crystal; symmetry; system; method; remark; result
As-doped ZnO (P63mc, 6.25% of Zn sites substituted, 2.6×10²¹ cm⁻³); -; neutral dopants repeated periodically, r2SCAN lattice constants of the undoped host, site symmetry m (C_s), SOC neglected; LAK on r²SCAN geometries; not checked against measurements; "Bloch character of the unfolded band at the Fermi energy 61 %; As-projected weight of the band at E_F 7.5 %; contribution of the replaced host atom to the band at the Fermi surface before doping 2.7 %"
NH2/NH-terminated a-Si3N4, reconstructed, then dosed with HF at 6.9 nm⁻²; -; recoil ejection of SiF2 from the surface, COM kick to SiF2 along the outward normal, 2 Si-N bonds to slab, group's Si at depth 3.41 Å from topmost atom, A_cell = 1.16 nm², T = 0 K; r2SCAN meta-GGA; "a learned potential made the glass; on a coarse k-mesh that may miss the band edges"; computed initial band gap of the slab (before the kick) 4.42 eV
interstitial O atom in the vicinity of the a-HfO2/a-Al2O3 interface; -; within amorphous Al2O3, 0.9 Å off interface 2, attached to 2 O in charge state q = +2, to 2 Al and 2 Hf in charge state q = -2; HSE06 hybrid DFT; "one site in one model; includes a wider rearrangement of the stack; the defect moves or rebonds away from this site; not converged with the cell's size; this method missed its lab check"; U_eff (q = -1) -0.52 eV
reaction MoH2(Cp)* → MoH2* + (Cp)* on Mo/Si-terminated tetragonal MoSi2(110); -; -; RPBE//rev-vdW-DF2; this method puts whole depositions too far uphill; reaction energy with each species adsorbed separately 1.63 eV
GaN (gallium mononitride); -; nearest-neighbor Ge_Ga–N_i pair, charge +1, C1 but nearly Cs symmetry, local vibrational mode: the 3rd highest of 4, mostly of atoms other than the defect's N; r2SCAN meta-GGA; may lie within the host's longitudinal optical band; "mode kinetic energy fraction on N at 1.34 Å from the defect's N 0.76; fraction of the mode's kinetic energy localized on the defect's N atom 0.04"
CuAu-I ordered InGaAs2; P-4m2; Sn on In's site next to a vacancy of In, In and Ga in alternate (001) planes (the real alloy is mostly random), charge -2; r2SCAN meta-GGA; -; "QTAIM charge of a single As atom 1.4 Å away from the defect centre -0.47 e; average net Bader charge of 2 arsenic atoms at a distance of 3.0 Å from the defect centre -0.52 e; average net Bader charge of 2 arsenic atoms at a distance of 3.4 Å from the defect centre -0.69 e; average net Bader charge of 2 gallium atoms at a distance of 3.5 Å from the defect centre 0.64 e; average net Bader charge of 2 gallium atoms at a distance of 3.6 Å from the defect centre 0.63 e; QTAIM charge of a single As atom 4.0 Å away from the defect centre -0.54 e"
OH-Si(111) (every atop Si site bearing one OH); -; etch step (*Si)3Si(OH) + HF(g) + H2O(g) → (*Si)2SiF(OH) + *SiH + H2O(g) (HF breaking the Si-Si back bond, with H2O as the proton's relay), 1.15 nm² supercell; RPBE//r²SCAN+rVV10; "r2SCAN+rVV10 missed its lab check on barriers; a higher saddle may lie on the way"; "barrier height ΔE‡ above the adsorbed pre-reaction complex 2.27 eV; saddle-point energy relative to the separated-reactant asymptote 1.45 eV; backward barrier from the surface-bound products 1.75 eV"
formation of Ir* and F* from IrF* on the Ir(111) surface with Si preadsorbed at an areal density of 16.5 nm⁻²; -; 1.03 nm² surface supercell; r²SCAN+rVV10//rev-vdW-DF2; "the same calculation in rev-vdW-DF2 missed its lab check on clean surfaces' barriers; the surface itself rearranges; the layer rearranges into a lower form than its reference; the layer has a lower arrangement that the search missed; counts from the reactant's rearranged layer; the top may be too high, as its layer is in a higher form than the reactant's; the layer is metastable"; activation energy from the adsorbed reactant 0.50 eV
the reaction Al(CH3CH(CH2)CH3)3(g) + Ru(C6H6)(chd)(g) → RuAl(s) + 2 C6H6(g) + 3 CH3C(CH2)CH3(g) + 5/2 H2(g); -; chd: 1,3-cyclohexadiene; ωB97M-V with measured sublimation enthalpies and rev-vdW-DF2's formation energy of the solid; this method missed its lab check; ΔH_r at 298 K -0.60 eV
layer of adsorbed dimethylacetamidinate ligands on the Al-terminated (100) facet of NiAl; -; 1.49 nm² cell, Me-amd: N,N'-dimethylacetamidinate; RPBE//rev-vdW-DF2; "not checked against measurements; a forced packing, past saturation"; average formation energy ΔE_form per adsorbed species at 4.7 adsorbates/nm², with gaseous CH4, NH3 and H2 as references 6.05 eV
amorphous oxide with a metal composition of In:Ga:Zn = 2:1:1; -; "Zn atom (bonded to 5 O; to 4 O without the defect; 3.49 Å from the defect) at an O vacancy (charge 0; the missing O was bonded to 1 In and 2 Ga; nearest metals Ga at 1.1 Å, Ga at 1.7 Å, In at 2.6 Å, In at 3.0 Å and Zn at 3.3 Å)"; r2SCAN meta-GGA; "such values missed their lab check; a learned potential made the glass"; "C_Q(⁶⁷Zn) -31.0 MHz; η_Q 0.55"
amorphous Y2O3; -; one N2 molecule, at one cell's bottleneck, centred 1.82 Å from the nearest atom of the undisturbed glass, closest contact N to O 2.18 Å; PBE0-D3(BJ) on r²SCAN+rVV10 geometries; "not checked against measurements; a learned potential made the glass; bonds of the glass change; the gas is partly an ion, which semilocal DFT favours; a lower path may be missing"; "overall permeation barrier along the optimal minimum-energy path (MEP) through the glass, referenced to the isolated gas species 3.49 eV; E_TS − E_min for diffusion (TS: highest point of the easiest path through the glass, min: lowest-energy site) 2.67 eV"
hydroxylated (0001) surface of α-Al2O3 at a bridging OH coverage of 15.3 nm⁻²; -; "band of the O-H stretch of hydrogen-bonded OH bonded to two Al (the higher in wavenumber of 2 such; 3 modes per cell) at the reacting site after the step O-H* + Si(nPr)Cl3 → O-Si(nPr)Cl2* + HCl, 1.4 nm² supercell"; DFT (PBEsol); "not checked against measurements; the product may have lower forms"; absolute IR intensity A per cell (E-field perpendicular to the surface) 250 km/mol
TiB2 (titanium diboride); P6/mmm; cleavage along the (10-10) plane, isostructural with AlB2, separated along a stepped surface, in-plane cell edges 3.02 and 6.45 Å; RPBE on rescaled r²SCAN geometries; not checked against measurements; work of cleavage into two relaxed surfaces with the energetically most favourable structure found at the r2SCAN level 7.77 J/m2
Si3Ge (P-4m2) with Tl on 12.5% of the Ge sites (1.5×10²¹ cm⁻³); -; ordered alloy, periodic array of neutral dopants, at the undoped r2SCAN lattice, no spin-orbit coupling; HSE06 on r²SCAN geometries; not checked against measurements; "VBM energy of the doped crystal relative to the pristine VBM, after alignment at the host cores 0.362 eV; remaining spectral weight at the top of the valence band 82 %; Tl contribution to the valence band maximum 11 %; CBM energy of the doped crystal relative to the pristine CBM, after alignment at the host cores 0.042 eV; spectral weight retained by the conduction band edge 95 %; Tl character at the bottom of the conduction band 7.2 %"
the gas-phase protolysis In(CH3)3 + CH3C(O)OH → In(CH3C(O)O)(CH3)2 + CH4; -; -; r²SCAN-D4//ωB97X-D3(BJ); the same calculation in ωB97M-V missed its lab check on activation energies; activation enthalpy at 298 K relative to the separated reactants on the singlet surface -49.8 kJ mol⁻¹
3C-SiC; F-43m; B on Si's site next to C on Si's site, 3C polytype, charge 0, Cs symmetry, local vibrational mode: the 3rd highest of 6, mostly of atoms other than the defect's C and B, in a phonon gap; RPBE at r²SCAN's lattice; its lab check passed, but had no case like this; harmonic vibrational wavenumber 703 cm⁻¹
HfZrO4 (hafnium zirconate); Pc; nearest-neighbor Ga_Hf–W_Hf pair, polar orthorhombic phase, Hf and Zr in alternate (001) planes, charge -1, spin 1, about C1 symmetry, nucleus: W with 7 O at 1.99 to 2.30 Å, part of the defect and with the most spin; DD-PBE0 on HSE06 geometries; -; net spin within the atom's Voronoi cell 1.493 electrons
amorphous Ta2O5; -; reaction Ta-O + HBr → Ta-Br + H-O of one molecule with one Ta-O bond, at one 2.01 Å bond picked for a low transition state, with the attacked Ta bonded to 5 O, and the leaving O to 3 Ta at angles of 100° and 141° to the bond; PBE0-D3(BJ) on r²SCAN+rVV10 geometries; "the same calculation in r2SCAN+rVV10 missed its lab check on reaction energies; a learned potential made the glass; the search is unsure in glasses with a metal; the attacked bond doesn't fully break"; product-state energy with the free molecule plus empty glass as the zero of energy (negative = more stable) 0.37 eV
NH3* → NH2* + H* on ethylbenzene-precovered Ru(10-15) (1.8 molecules/nm²); -; 1.69 nm² cell, PhEt: ethylbenzene; optB88-vdW//rev-vdW-DF2; "the same calculation in rev-vdW-DF2 missed its lab check on clean surfaces' barriers; any barrier to entering the layer is left out"; E_a,app (from the gas-phase reactant) 0.12 eV
clean W(110) surface; -; "C atom (bonded to H and 2 C, and to 2 W of the surface; C-C 1.45 to 1.47 Å, C-surface W 2.37 to 2.52 Å) of intact adsorbed benzotriazole, θ = 0.88 nm⁻²"; r²SCAN+rVV10; -; "bond length d(C-H) 1.11 Å; height z (z = 0 at the top heavy atom of the adsorbate-free surface) 1.9 Å"
amorphous oxide with a metal composition of In:Ga:Zn = 2:1:3; -; metal atom (of those within 4 Å) whose 1s level changes most at interstitial H (charge +1); HSE06 ΔSCF on r²SCAN geometries; "not checked against measurements; a learned potential made the glass; without the cell's charged background, about 0.2 eV higher per unit of positive charge; some sites include a lasting rearrangement of the glass"; "ΔE_B(Ga 2p) relative to the Ga average in the defect-free film (mean of 4 sites where the atom is Ga) 0.14 eV; Ga 2p XPS binding-energy shift from the element's average in the defect-free film (lowest of 4 sites occupied by Ga) -0.17 eV; Ga 2p core-level shift (CLS) from the mean Ga 2p BE of the defect-free film, maximum across the 4 sites that are Ga 0.33 eV; ΔE_B(In 3d) relative to the In average in the defect-free film (mean of 12 sites where the atom is In) 0.23 eV; In 3d XPS binding-energy shift from the element's average in the defect-free film (lowest of 12 sites occupied by In) -0.50 eV; In 3d core-level shift (CLS) from the mean In 3d BE of the defect-free film, maximum across the 12 sites that are In 0.69 eV"
amorphous In-Zn oxide (In:Zn = 1:2); -; "Zn atom (bonded to 4 O; 2.43 Å from the defect) at interstitial H (charge -1; as a hydroxyl; nearest metals Zn at 2.3 Å, Zn at 2.4 Å, In at 2.8 Å, Zn at 3.0 Å and In at 3.0 Å)"; r2SCAN meta-GGA; "such values missed their lab check; a learned potential made the glass; it may ionize in a larger cell; metals trap two of the electrons, and in HSE06 such forms are almost never as stable as charge +1"; "C_Q(⁶⁷Zn) 19.0 MHz; η_Q 0.35"
gas-phase reaction SiI(CH3)3 + HI → SiI2(CH3)2 + CH4; -; -; ωB97M-V//ωB97X-D3(BJ); this method missed its lab check on activation energies; activation enthalpy at 298 K relative to the separated reactants on the singlet surface 151.8 kJ mol⁻¹